crystal & space group & case & functional & remark & result \\
\hline
In & I4/mmm & cleavage on the (100) plane, body-centred tetragonal structure, cut between atomic planes 1.61 Å apart & r2SCAN & in r2SCAN the structure is unstable, or nearly so, even before it's strained & unrelaxed E_sep (opening δ = 0.15 Å) 0.017 J/m2; unrelaxed E_sep (opening δ = 0.3 Å) 0.059 J/m2; unrelaxed E_sep (opening δ = 0.45 Å) 0.113 J/m2; unrelaxed E_sep (opening δ = 0.56 Å) 0.155 J/m2; unrelaxed E_sep (opening δ = 0.6 Å) 0.171 J/m2; unrelaxed E_sep (opening δ = 0.8 Å) 0.247 J/m2 \\
cubic C & Fd-3m & brittle cleavage parallel to the (110) crystallographic plane, cleaved between atomic layers spaced 1.26 Å apart & r2SCAN & - & unrelaxed E_sep (opening δ = 0.15 Å) 0.631 J/m2; unrelaxed E_sep (opening δ = 0.3 Å) 2.098 J/m2; unrelaxed E_sep (opening δ = 0.45 Å) 3.947 J/m2; unrelaxed E_sep (opening δ = 0.53 Å) 4.990 J/m2; unrelaxed E_sep (opening δ = 0.6 Å) 5.904 J/m2; unrelaxed E_sep (opening δ = 0.8 Å) 8.418 J/m2 \\
cubic TaC & Fm-3m & brittle cleavage parallel to the (111) crystallographic plane, split across an interplanar gap of 1.29 Å, exposing carbon on one face and tantalum on the opposite face & r2SCAN & - & unrelaxed E_sep (opening δ = 0.15 Å) 0.253 J/m2; unrelaxed E_sep (opening δ = 0.3 Å) 0.900 J/m2; unrelaxed E_sep (opening δ = 0.45 Å) 1.791 J/m2; unrelaxed E_sep (opening δ = 0.6 Å) 2.807 J/m2; unrelaxed E_sep (opening δ = 0.67 Å) 3.298 J/m2; unrelaxed E_sep (opening δ = 0.8 Å) 4.204 J/m2 \\
hexagonal Ru & P6_3/mmc & brittle cleavage on a (0001) plane containing an interstitial hydrogen layer, H areal density 31.58 nm⁻², i.e. 2 per 2D primitive cell, uncharged cell, interlayer spacing 2.13 Å at the cut & r2SCAN & - & rigid separation energy in the large-separation limit 3.672 J/m2 \\
cubic Si & Fd-3m & cleavage along a (111) plane doped with Te at Si sites, Te areal density 1.95 nm⁻², i.e. 1 per 4 in-plane primitive cells, uncharged cell, interlayer spacing 2.36 Å at the cut & r2SCAN & - & rigid separation energy in the large-separation limit 2.362 J/m2 \\
cubic Cu & Fm-3m & cleavage along a (111) plane doped with Os at Cu sites, Os areal density 4.52 nm⁻², i.e. 1 per 4 in-plane primitive cells, uncharged cell, interlayer spacing 2.06 Å at the cut & r2SCAN & - & unrelaxed E_sep (opening δ = 0.25 Å) 0.333 J/m2; unrelaxed E_sep (opening δ = 0.45 Å) 0.825 J/m2; unrelaxed E_sep (opening δ = 0.65 Å) 1.335 J/m2; unrelaxed E_sep (opening δ = 0.9 Å) 1.890 J/m2; unrelaxed E_sep (opening δ = 1.4 Å) 2.661 J/m2; unrelaxed E_sep (opening δ = 2.2 Å) 3.237 J/m2 \\
TaN & P-6m2 & cleavage on the (11-20) plane, WC-type structure, cut between atomic planes 1.47 Å apart, with Ta and N outermost on both sides & r2SCAN & r2SCAN probably overstates the clean faces' magnetism & unrelaxed E_sep (opening δ = 0.15 Å) 0.294 J/m2; unrelaxed E_sep (opening δ = 0.3 Å) 1.011 J/m2; unrelaxed E_sep (opening δ = 0.45 Å) 1.948 J/m2; unrelaxed E_sep (opening δ = 0.55 Å) 2.621 J/m2; unrelaxed E_sep (opening δ = 0.6 Å) 2.959 J/m2; unrelaxed E_sep (opening δ = 0.8 Å) 4.256 J/m2 \\
hexagonal AlN & P6_3mc & cleavage along a (10-10) plane doped with B at Al sites, B4 structure, planar density of boron atoms 1.62/nm², equivalent to 1 in 4 primitive cells of the plane, zero net cell charge, atomic layers 1.79 Å apart at the cleavage plane, each half ending in Al and N & r2SCAN & - & unrelaxed E_sep (opening δ = 0.25 Å) 0.578 J/m2; unrelaxed E_sep (opening δ = 0.45 Å) 1.426 J/m2; unrelaxed E_sep (opening δ = 0.65 Å) 2.301 J/m2; unrelaxed E_sep (opening δ = 0.9 Å) 3.265 J/m2; unrelaxed E_sep (opening δ = 1.4 Å) 4.590 J/m2; unrelaxed E_sep (opening δ = 2.2 Å) 5.492 J/m2 \\
cubic ZrC & Fm-3m & brittle cleavage parallel to the (111) crystallographic plane, split across an interplanar gap of 1.36 Å, exposing zirconium on one face and carbon on the opposite face & r2SCAN & the electronic state may change as the cut opens; r2SCAN probably overstates the clean faces' magnetism & unrelaxed E_sep (opening δ = 1.05 Å) 5.443 J/m2; unrelaxed E_sep (opening δ = 1.4 Å) 7.226 J/m2; unrelaxed E_sep (opening δ = 1.9 Å) 9.288 J/m2; unrelaxed E_sep (opening δ = 2.6 Å) 10.004 J/m2; unrelaxed E_sep (opening δ = 3.6 Å) 10.672 J/m2; rigid separation energy in the large-separation limit 10.950 J/m2 \\
cubic Al & Fm-3m & cleavage along a (111) plane doped with Pd at Al sites, Pd areal density 3.63 nm⁻², i.e. 1 per 4 in-plane primitive cells, uncharged cell, interlayer spacing 2.30 Å at the cut & r2SCAN & - & unrelaxed E_sep (opening δ = 0.25 Å) 0.170 J/m2; unrelaxed E_sep (opening δ = 0.45 Å) 0.434 J/m2; unrelaxed E_sep (opening δ = 0.65 Å) 0.711 J/m2; unrelaxed E_sep (opening δ = 0.9 Å) 1.007 J/m2; unrelaxed E_sep (opening δ = 1.4 Å) 1.404 J/m2; unrelaxed E_sep (opening δ = 2.2 Å) 1.708 J/m2 \\
rhombohedral Bi & R-3m & brittle cleavage parallel to the (0001) crystallographic plane, A7-type, interlayer spacing of 2.53 Å at the cleavage plane & r2SCAN & - & unrelaxed E_sep (opening δ = 1.05 Å) 0.151 J/m2; unrelaxed E_sep (opening δ = 1.4 Å) 0.202 J/m2; unrelaxed E_sep (opening δ = 1.9 Å) 0.257 J/m2; unrelaxed E_sep (opening δ = 2.6 Å) 0.302 J/m2; unrelaxed E_sep (opening δ = 3.6 Å) 0.325 J/m2; rigid separation energy in the large-separation limit 0.333 J/m2 \\
cubic Rh & Fm-3m & brittle cleavage on a (111) plane containing an interstitial nitrogen layer, N areal density 4.0 nm⁻², i.e. 1 per 4 in-plane primitive cells, uncharged cell, interlayer spacing 2.19 Å at the cut & r2SCAN & - & unrelaxed E_sep (opening δ = 0.25 Å) 0.377 J/m2; unrelaxed E_sep (opening δ = 0.45 Å) 0.929 J/m2; unrelaxed E_sep (opening δ = 0.65 Å) 1.478 J/m2; unrelaxed E_sep (opening δ = 0.9 Å) 2.046 J/m2; unrelaxed E_sep (opening δ = 1.4 Å) 2.761 J/m2; unrelaxed E_sep (opening δ = 2.2 Å) 3.222 J/m2 \\
tetragonal WSi2 & I4/mmm & brittle cleavage parallel to the (001) crystallographic plane, C11b, Si termination on both faces, layer spacing 1.32 Å at the cleavage plane & r2SCAN & - & unrelaxed E_sep (opening δ = 1.4 Å) 4.149 J/m2; unrelaxed E_sep (opening δ = 1.9 Å) 4.863 J/m2; unrelaxed E_sep (opening δ = 2.6 Å) 5.229 J/m2; unrelaxed E_sep (opening δ = 3.6 Å) 5.384 J/m2; rigid separation energy in the large-separation limit 5.436 J/m2 \\
cubic CoSi2 & Fm-3m & brittle cleavage parallel to the (110) crystallographic plane, CaF2-type, interlayer spacing of 1.88 Å at the cleavage plane, mixed Co–Si termination on both faces & r2SCAN & - & unrelaxed E_sep (opening δ = 1.05 Å) 2.589 J/m2; unrelaxed E_sep (opening δ = 1.4 Å) 3.165 J/m2; unrelaxed E_sep (opening δ = 1.9 Å) 3.579 J/m2; unrelaxed E_sep (opening δ = 2.6 Å) 3.809 J/m2; unrelaxed E_sep (opening δ = 3.6 Å) 3.914 J/m2; rigid separation energy in the large-separation limit 3.952 J/m2 \\
cubic Mo & Im-3m & cleavage along a (110) plane doped with S at Mo sites, S areal density 3.56 nm⁻², i.e. 1 per 4 in-plane primitive cells, uncharged cell, interlayer spacing 2.23 Å at the cut & r2SCAN & - & unrelaxed E_sep (opening δ = 0.25 Å) 0.309 J/m2; unrelaxed E_sep (opening δ = 0.45 Å) 0.838 J/m2; unrelaxed E_sep (opening δ = 0.6 Å) 1.290 J/m2; unrelaxed E_sep (opening δ = 0.65 Å) 1.443 J/m2; unrelaxed E_sep (opening δ = 0.9 Å) 2.177 J/m2; unrelaxed E_sep (opening δ = 1.4 Å) 3.329 J/m2 \\
tetragonal NbAl3 & I4/mmm & brittle cleavage parallel to the (001) crystallographic plane, D022 structure, cut between atomic planes 2.14 Å apart, with Al outermost on one side and Nb and Al on the other & r2SCAN & - & unrelaxed E_sep (opening δ = 0.15 Å) 0.114 J/m2; unrelaxed E_sep (opening δ = 0.3 Å) 0.400 J/m2; unrelaxed E_sep (opening δ = 0.45 Å) 0.788 J/m2; unrelaxed E_sep (opening δ = 0.6 Å) 1.219 J/m2; unrelaxed E_sep (opening δ = 0.66 Å) 1.399 J/m2; unrelaxed E_sep (opening δ = 0.8 Å) 1.816 J/m2 \\
Be & P63/mmc & cleavage on the (10-11) plane, cut between atomic planes 1.43 Å apart & r2SCAN & - & unrelaxed E_sep (opening δ = 0.15 Å) 0.150 J/m2; unrelaxed E_sep (opening δ = 0.3 Å) 0.521 J/m2; unrelaxed E_sep (opening δ = 0.45 Å) 1.018 J/m2; unrelaxed E_sep (opening δ = 0.6 Å) 1.569 J/m2; unrelaxed E_sep (opening δ = 0.8 Å) 2.310 J/m2; unrelaxed E_sep (opening δ = 1.05 Å) 3.017 J/m2 \\
cubic AlAs & F-43m & brittle cleavage parallel to the (110) crystallographic plane, aluminum and arsenic in the top layer of each fracture surface, split between planes spaced 2.01 Å apart & r2SCAN & - & unrelaxed E_sep (opening δ = 0.15 Å) 0.068 J/m2; unrelaxed E_sep (opening δ = 0.3 Å) 0.236 J/m2; unrelaxed E_sep (opening δ = 0.45 Å) 0.463 J/m2; unrelaxed E_sep (opening δ = 0.6 Å) 0.718 J/m2; unrelaxed E_sep (opening δ = 0.66 Å) 0.823 J/m2; unrelaxed E_sep (opening δ = 0.8 Å) 1.066 J/m2 \\
hexagonal Co & P6_3/mmc & cleavage along a (0001) plane doped with P at Co sites, P areal density 4.78 nm⁻², i.e. 1 per 4 in-plane primitive cells, uncharged cell, interlayer spacing 1.98 Å at the cut & PBEsol & - & unrelaxed E_sep (opening δ = 2.2 Å) 4.106 J/m2; rigid separation energy in the large-separation limit 4.390 J/m2 \\
cubic NiAl & Pm-3m & brittle cleavage parallel to the (310) crystallographic plane, nickel and aluminum in the top layer of each fracture surface, split between planes spaced 0.90 Å apart & r2SCAN & r2SCAN probably overstates the clean faces' magnetism & unrelaxed E_sep (opening δ = 0.15 Å) 0.112 J/m2; unrelaxed E_sep (opening δ = 0.3 Å) 0.390 J/m2; unrelaxed E_sep (opening δ = 0.45 Å) 0.760 J/m2; unrelaxed E_sep (opening δ = 0.6 Å) 1.173 J/m2; unrelaxed E_sep (opening δ = 0.67 Å) 1.371 J/m2; unrelaxed E_sep (opening δ = 0.8 Å) 1.739 J/m2 \\
CoAl & Pm-3m & cleavage on the (111) plane, cut between atomic planes 0.81 Å apart, with Al outermost on one side and Co on the other & r2SCAN & r2SCAN probably overstates the clean faces' magnetism & unrelaxed E_sep (opening δ = 0.15 Å) 0.169 J/m2; unrelaxed E_sep (opening δ = 0.3 Å) 0.580 J/m2; unrelaxed E_sep (opening δ = 0.45 Å) 0.995 J/m2; unrelaxed E_sep (opening δ = 0.6 Å) 1.513 J/m2; unrelaxed E_sep (opening δ = 0.8 Å) 2.193 J/m2; unrelaxed E_sep (opening δ = 1.05 Å) 2.960 J/m2 \\
BaTiO3 & P4mm & cleavage on the (100) plane, tetragonal perovskite structure, cut between atomic planes 1.99 Å apart, with Ti and O outermost on one side and Ba and O on the other & r2SCAN & in r2SCAN the structure is unstable, or nearly so, even before it's strained & unrelaxed E_sep (opening δ = 1.4 Å) 1.899 J/m2; unrelaxed E_sep (opening δ = 1.9 Å) 2.199 J/m2; unrelaxed E_sep (opening δ = 2.6 Å) 2.388 J/m2; unrelaxed E_sep (opening δ = 3.6 Å) 2.476 J/m2 \\
hexagonal SiC & P6_3mc & brittle cleavage parallel to the (0001) crystallographic plane, 4H polytype, cleaved between atomic layers 1.89 Å apart, giving one Si-terminated and one C-terminated surface & r2SCAN & - & unrelaxed E_sep (opening δ = 0.15 Å) 0.293 J/m2; unrelaxed E_sep (opening δ = 0.3 Å) 0.956 J/m2; unrelaxed E_sep (opening δ = 0.45 Å) 1.774 J/m2; unrelaxed E_sep (opening δ = 0.52 Å) 2.174 J/m2; unrelaxed E_sep (opening δ = 0.6 Å) 2.631 J/m2; unrelaxed E_sep (opening δ = 0.8 Å) 3.732 J/m2 \\
hexagonal ZnO & P6_3mc & brittle cleavage parallel to the (10-10) crystallographic plane, wurtzite phase, interplanar distance 1.87 Å at the cut, each surface terminated by Zn and O & r2SCAN & - & unrelaxed E_sep (opening δ = 0.15 Å) 0.141 J/m2; unrelaxed E_sep (opening δ = 0.3 Å) 0.440 J/m2; unrelaxed E_sep (opening δ = 0.45 Å) 0.791 J/m2; unrelaxed E_sep (opening δ = 0.6 Å) 1.133 J/m2; unrelaxed E_sep (opening δ = 0.8 Å) 1.538 J/m2; unrelaxed E_sep (opening δ = 1.05 Å) 1.936 J/m2 \\
cubic Ag & Fm-3m & brittle cleavage parallel to the (111) crystallographic plane, cleaved between atomic layers spaced 2.37 Å apart & r2SCAN & - & unrelaxed E_sep (opening δ = 0.15 Å) 0.061 J/m2; unrelaxed E_sep (opening δ = 0.3 Å) 0.199 J/m2; unrelaxed E_sep (opening δ = 0.45 Å) 0.373 J/m2; unrelaxed E_sep (opening δ = 0.51 Å) 0.445 J/m2; unrelaxed E_sep (opening δ = 0.6 Å) 0.553 J/m2; unrelaxed E_sep (opening δ = 0.8 Å) 0.781 J/m2 \\